{"formula": "AgInMgPt", "sg": "F-43m, cubic", "case": "using the MgPtCuIn cell parameters", "xc": "DFT-PBEsol", "mean density of states in a window of roughly ±0.2 eV centred on EF [states/eV per atom]": 0.275, "average band velocity magnitude at EF [10⁵ m/s]": 12.03, "unscreened plasma energy averaged over polarisation directions [eV]": 8.074, "orientationally averaged ρλ figure of merit [10⁻¹⁶ Ω m²]": 9.129}